Task: estimate the rev-vdW-DF2 result for the band of the O-H stretch of hydrogen-bonded OH bonded to Si (the lower in wavenumber of 2 such; one mode per cell) at the reacting site before the step Sn-O-H* + HfCl4 → Sn-O-HfCl3* + HCl (earlier: SnCl4 binds at O-H and loses Cl as HCl, then H2O replaces the grafted group's Cl with OH, releasing HCl (three times)) on hydroxylated α-cristobalite SiO2(101) (single silanols, 4.9 OH/nm²) (1.6 nm² cell) (remark: not checked against measurements).
Answer: IR intensity per cell with the field normal to the surface 130 km/mol